intermetallic Pd₈In₃Sn in #187, under 12 GPa
functional: AM05
density of states within about 0.4 eV of the Fermi level: 0.357 states/eV per atom

Hf4S5SeTe2 in P3m1, at 2 GPa
functional: r2SCAN+D3(BJ)
density of states within about 0.4 eV of the Fermi level: 0.296 states/eV per atom

Ba₂Si₃Ge in #2
functional: GGA-PBEsol
density of states within about 0.4 eV of the Fermi level: 0.340 states/eV per atom
energy relative to the Imm2 order: -3.605 meV/atom

intermetallic Ta₅NbRu₆ in #12
functional: r²SCAN
density of states within about 0.4 eV of the Fermi level: 0.766 states/eV per atom

Co₃NiSi₈ (cobalt nickel silicide) in #166
functional: WC
density of states within about 0.4 eV of the Fermi level: 0.265 states/eV per atom

HfMoN₂ (hafnium molybdenum nitride) in #174
functional: WC
density of states within about 0.4 eV of the Fermi level: 0.194 states/eV per atom

MoRu11 in R32
functional: GGA-PBE
density of states within about 0.4 eV of the Fermi level: 0.902 states/eV per atom

IrPd₂NiSi₄ (iridium palladium nickel silicide) in #6
functional: GGA-PBEsol
density of states within about 0.4 eV of the Fermi level: 0.269 states/eV per atom

TaNbN₂ (tantalum niobium nitride) in #164, using the TaMoN₂ cell parameters
functional: GGA-PBE
density of states within about 0.4 eV of the Fermi level: 0.283 states/eV per atom

WMo₂ReS₈ (tungsten molybdenum rhenium sulfide) in #187, +1.2% (0001) biaxial strain
functional: LDA
density of states within about 0.4 eV of the Fermi level: 0.262 states/eV per atom

HfZrNb₂O₈ (hafnium zirconium niobium oxide) in #6
functional: r2SCAN+rVV10
remark: doubtful
density of states within about 0.4 eV of the Fermi level: 0.438 states/eV per atom

BaSr₂Nb₃O₉ (barium strontium niobium oxide) in #123
functional: r2SCAN+rVV10
remark: doubtful
density of states within about 0.4 eV of the Fermi level: 0.234 states/eV per atom

TiTa3Co8 in P3m1
functional: rSCAN
density of states within about 0.4 eV of the Fermi level: 1.315 states/eV per atom

AlB₂Sb₃ in #156
functional: GGA-PBE
density of states within about 0.4 eV of the Fermi level: 0.345 states/eV per atom

Ba₂LaAl₃O₉ (barium lanthanum aluminum oxide) in #164, using the Ba₂LaFe₃O₉ cell parameters
functional: LDA
remark: doubtful
density of states within about 0.4 eV of the Fermi level: 0.543 states/eV per atom

LiZnC₁₂ (lithium zinc carbide) in #191
functional: LDA
density of states within about 0.4 eV of the Fermi level: 0.136 states/eV per atom

intermetallic MnCuAlSn in #99
functional: r²SCAN
density of states within about 0.4 eV of the Fermi level: 0.339 states/eV per atom
largest spin moment on one atom: 3.146 μB

B₇N₄P₃ in #160, -0.75% (0001) biaxial strain
functional: r²SCAN
density of states within about 0.4 eV of the Fermi level: 0.041 states/eV per atom

Re₃SnS₆Se₂ in #6
functional: r2SCAN+rVV10
density of states within about 0.4 eV of the Fermi level: 0.245 states/eV per atom

intermetallic Fe₃Co₄Ni₅ in #10, shear strain of +1.5% between the [001] and [010] directions
functional: GGA-PBEsol
density of states within about 0.4 eV of the Fermi level: 0.906 states/eV per atom
spin polarisation near the Fermi level: -41.82 %
largest spin moment on one atom: 2.651 μB
energy relative to the unstrained cell: 1.302 meV/atom
shear stress: 2.639 GPa

TaNb₂N₃ (tantalum niobium nitride) in #12, under 2.5 GPa
functional: GGA-PBEsol
density of states within about 0.4 eV of the Fermi level: 0.408 states/eV per atom

TaNb₃O₈ (tantalum niobium oxide) in #65, +1% uniaxial deformation along [001]
functional: GGA-PBEsol
density of states within about 0.4 eV of the Fermi level: 0.479 states/eV per atom
energy relative to the unstrained cell: 0.875 meV/atom
uniaxial stress, positive in tension: 2.198 GPa

TiTaSi₄ (titanium tantalum silicide) in #51
functional: r²SCAN
density of states within about 0.4 eV of the Fermi level: 0.329 states/eV per atom

intermetallic NbTiAl₁₀ in #148
functional: GGA-PBEsol
density of states within about 0.4 eV of the Fermi level: 0.470 states/eV per atom

BiO₂ (bismuth oxide) in #141
functional: r²SCAN
density of states within about 0.4 eV of the Fermi level: 0.283 states/eV per atom
energy relative to the fluorite structure: -59.35 meV/atom

Zr₃Ti₄N₇ (zirconium titanium nitride) in #71, -2% (100) biaxial strain
functional: r²SCAN
density of states within about 0.4 eV of the Fermi level: 0.372 states/eV per atom

WMo₃Te₈ (tungsten molybdenum telluride) in #6, +3% biaxial strain in (001), no Poisson relaxation
functional: rev-vdW-DF2
density of states within about 0.4 eV of the Fermi level: 0.383 states/eV per atom

Hf₂CN in #5, +1.5% (001) biaxial strain
functional: LDA
density of states within about 0.4 eV of the Fermi level: 0.240 states/eV per atom

Hf₃ZrTi₂N₆ (hafnium zirconium titanium nitride) in #12
functional: GGA-PBEsol
density of states within about 0.4 eV of the Fermi level: 0.378 states/eV per atom

Zn2Pd3 in Fmmm
functional: r²SCAN
density of states within about 0.4 eV of the Fermi level: 0.281 states/eV per atom

Ge₅CSi₁₀ in #1
functional: GGA-PBEsol
density of states within about 0.4 eV of the Fermi level: 0.070 states/eV per atom

CoNi₃Si₈ (cobalt nickel silicide) in #123
functional: LDA
density of states within about 0.4 eV of the Fermi level: 0.186 states/eV per atom